Calculated properties

Compound; Symmetry; Functional; Remark; Energy of mixing from KSn3P3 and KSi3P3 in the Pnma structure [meV/atom]
Sn3K4Si9P12; Pm, No. 6; r2SCAN; doubtful: it includes the strain energy of another functional's geometry; 28.84